DFT results

At the r2SCAN level, hafnium on the indium site with added hydrogen near the interface of a-Al2O3 on a-In3GaZn2O8 (2.4 Å into the amorphous In3GaZn2O8 from interface 1) (remark: one site in one model; not checked against measurements) shows a binding energy (positive if bound) relative to interstitial H 5.3 Å into the amorphous In3GaZn2O8, Fermi level at the VBM of amorphous In3GaZn2O8 of -0.54 eV, a binding energy (positive if bound) relative to interstitial H 5.3 Å into the amorphous In3GaZn2O8, Fermi level at mid-gap of amorphous In3GaZn2O8 of -0.54 eV and a H binding energy relative to interstitial H 5.3 Å into a-In3GaZn2O8, positive if bound, EF at the CBM of a-In3GaZn2O8 of -0.54 eV.